DFT results

r2SCAN + T-matrix and Boltzmann transport predicts that silver incorporated on the silicon sublattice in 4H-carborundum (4H, Si(h) site, charge state -1, 2 unpaired electrons, free-carrier scattering neglected, defect concentration 1×10²⁰ cm⁻³, directionally averaged) (remark: this method missed its lab check on dopants that give free carriers; the defect's scattering is probably a little low; leaves out scattering by the defect's spin or reorientation; may not be converged in the phonon mesh; rough, as its electronic state depends on the k-points; the force constants are rough; sensitive to a small gap between the defect's levels) has a phonon thermal conductivity at 200 K of 156 W/m·K, a phonon thermal conductivity at 400 K of 88.4 W/m·K and a phonon thermal conductivity at 600 K of 66.4 W/m·K.